DFT results

At the PBE0-D3(BJ)//ωB97X-D3(BJ) level, gaseous IrF3 (name: iridium trifluoride) (remark: not checked against measurements; a ground state's spin is unsure) shows an ionization energy (adiabatic) of 10.74 eV, an electron affinity (adiabatic) of 2.83 eV and a first VDE of the corresponding monoanion of 3.34 eV.